1. rubidium silver aluminum chloride (Rb2AgAlCl6) (space group Fm-3m): HSE06 calculated energy band gap 3.73 eV